BaPtAl2 (Cmcm, No. 63)
functional: MS-B86bl
density of states within about 0.4 eV of the Fermi level: 0.522 states/eV per atom

ordered Zr0.5Ti0.5Ag4 (C2/m, No. 12)
functional: r²SCAN
volume: 17.6 Å³/atom